Li₄RhH₄ in No. 87, Pd_Rh, 1 in every 4 substituted by DFT (PBEsol) → electronic density of states near the Fermi level (within about 0.4 eV) 0.129 states/eV per atom